Calculated properties

A 2D slab of ordered SiSe₀.₂₅S₁.₇₅ was studied in PBEsol (remark: doubtful: it includes the strain energy of another functional's geometry), where its mixing energy relative to isostructural SiS₂ and SiSe₂ sheets equals 2.591 meV per atom.